## C12H8Hg2I4N6 (111) [No. 2], outermost layer I (out of C2N2I), subsurface I, Hg, 2 H, H, C2N2 (out of C2N2I) and CN, from the bulk band edges
r²SCAN+rVV10 results
IP: 6.7 eV

## Ba2YInTe5 [Cmc21], (010) surface, ending in Te over Te, from the bulk band edges
r²SCAN+rVV10 results
IP: 5.6 eV

## delafossite copper(I) ferrite (01-12), outermost layer O, subsurface CuFe, from the bulk band edges
r²SCAN+U results
IP: 5.1 eV

## C9H7BrCuN3O2 (103) [No. 2], outermost layer 2 H (out of C3H2), subsurface O (out of O2NH), C2NHBr (out of C3N2HBr), a half-occupied layer of C, CN (out of C3N2HBr), ONH (out of O2NH), 3 C (out of C3H2) and CuH, from the bulk band edges
r²SCAN+rVV10 results
IP: 4.9 eV

## Zr3Gd4O12 (21-3) [No. 1], outermost layer Gd4Zr3O9, subsurface 3 O, from the bulk band edges
r2SCAN results
IP: 5.8 eV

## GaSO4F (10-1) [No. 15], outermost layer O, subsurface GaSO2F, from the bulk band edges
HSE06 results
IP: 10.0 eV

## Tl2Cd3Sb3 (20-1) [No. 12], outermost layer Tl, subsurface Cd, from the bulk band edges
HSE06 results
IP: 4.2 eV

## K2SnCl4·H2O (001) [No. 62], outermost layer 2 Cl, subsurface 2 K, from the bulk band edges
r2SCAN results
IP: 6.1 eV

## strontium pyrotantalate (010) [No. 36], outermost layer Sr, subsurface O, from the bulk band edges
HSE06 results
IP: 7.5 eV

## InYBa2S5 (100) [No. 36], outermost layer InYBa2S5, subsurface InYBa2S5, from the bulk band edges
r²SCAN+rVV10 results
IP: 5.2 eV

## HgCu2O4 (105) [No. 141], outermost layer O, subsurface HgO (out of HgO3), 2 Cu (out of 3 Cu) and HgO3, from the bulk band edges
HSE06 results
IP: 7.5 eV

## Ca3CoIrO6 [R-3c], (11-20) surface, ending in 2 Ca over 2 O, from the bulk band edges
r2SCAN results
IP: 3.0 eV

## silver indium molybdate (10-12) [No. 164], outermost layer O (out of MoO4), subsurface MoO3 (out of MoO4) and AgIn, from the bulk band edges
r2SCAN results
IP: 7.5 eV

## Ag2Ga2Se3S [C2], (110) surface, ending in Ag over Se, from the bulk band edges
HSE06 results
IP: 5.8 eV

## Ruddlesden-Popper Al2La2SrO7 (101), outermost layer a half-occupied layer of Sr, subsurface O, from the bulk band edges
HSE06 results
IP: 4.5 eV

## Rb2Se2 [P-62m], (10-10) surface, ending in Rb over 2 Se, Rb and Rb2Se2, from the bulk band edges
r²SCAN+rVV10 results
IP: 3.8 eV

## cadmium(II) selenide (10-10) [No. 186], outermost layer CdSe, subsurface Cd2Se2, from the bulk band edges
HSE06 results
IP: 6.4 eV
experiment: CdSe (phase not stated): ionisation energy 6.62 eV (photothreshold)

## Ti4Sr3BaO12 (101) [No. 123], outermost layer O (out of TiO2), subsurface Sr (out of SrO), O (out of TiO2), Sr (out of SrO), TiO2 and SrO, from the bulk band edges
r2SCAN results
IP: 4.4 eV

## Sb2F7 (011) [No. 11], outermost layer 2 F, subsurface F, from the bulk band edges
HSE06 results
IP: 9.2 eV

## Y2Si4CN6 [P21/c], (010) surface, ending in Si over 2 N, from the bulk band edges
r2SCAN results
IP: 4.2 eV

## VLiCs2O4 (010) [No. 36], outermost layer Cs, subsurface Cs and O, from the bulk band edges
HSE06 results
IP: 4.9 eV

## sodium rhenate(VII) [No. 88], (101) slab, outermost layer O, subsurface O, Re and O, from the bulk band edges
r2SCAN results
IP: 9.3 eV

## MnBiS2Cl (100) [No. 62], outermost layer a half-occupied layer of S, subsurface Bi, from the bulk band edges
r2SCAN results
IP: 5.3 eV

## CdAg2GeTeSe3 (110) [No. 8], outermost layer a half-occupied layer of Cd, subsurface Se, from the bulk band edges
r²SCAN+rVV10 results
IP: 5.4 eV

## AlInCu2SeS3 (100) [No. 1], outermost layer S, subsurface Al, from the bulk band edges
r2SCAN results
IP: 5.5 eV

## Pb3P2S8 (100) [No. 198], outermost layer S (out of 3 S), subsurface S, Pb, 2 S (out of 3 S) and P, from the bulk band edges
r²SCAN+rVV10 results
IP: 6.1 eV

## potassium cuprate(III) [No. 63], (010) slab, outermost layer K, subsurface 2 O, from the bulk band edges
HSE06 results
IP: 4.4 eV

## Cu2GeO3 [Cc], (010) surface, ending in O over Cu, from the bulk band edges
r2SCAN results
IP: 4.9 eV

## spinel Sc2ZnO4 (100), outermost layer a half-occupied layer of Zn, subsurface Sc2O4, from the bulk band edges
HSE06 results
IP: 6.6 eV

## Nb2AgPS10 (100) [No. 15], outermost layer S, subsurface Ag, from the bulk band edges
HSE06 results
IP: 5.9 eV

## CdMgSe2 (01-18) [No. 160], outermost layer CdMgSe2, subsurface CdMgSe2, from the bulk band edges
r²SCAN+rVV10 results
IP: 6.2 eV

## NiSeO3 [Pnma], (100) surface, ending in 2 O over O, from the bulk band edges
r²SCAN+U results
IP: 7.7 eV